Simulation summary

Zr₃TiVGe₃ (P3̄1m), Sb incorporated on the Ge sublattice (Sb_Ge), on 1 of 12 sublattice sites by r2SCAN+SOC => DOS near EF (about ±0.4 eV) 0.561 states/eV per atom
MgCd₅S₂Te₄ (P1), Ga incorporated on the Cd sublattice (Ga_Cd) (site 4 of 5), on 1 of 10 sublattice sites by r2SCAN meta-GGA => unit cell dimension a 4.433 Å, b-axis lattice constant 7.698 Å, cell length c 11.86 Å, average of the 4 shortest interatomic distances from the doping site 2.712 Å, relative variation of the volume per atom -0.342 %